{"formula": "low-density non-crystalline InGaZnO4 (mass density 4.75 g/cm³)", "case": "metal with a share of the trapped electrons at interstitial H (charge -1; with two electrons trapped on metals)", "xc": "r²SCAN ΔSCF", "remark": "not checked against measurements; a learned potential made the glass; some sites may ionize in a larger cell; some sites aren't minima in HSE06; some sites include a lasting rearrangement of the glass; most sites are probably less stable than at charge +1", "1σ spread of the Zn 2p core-level binding-energy shift over 8 sites where that atom is Zn [eV]": 0.22}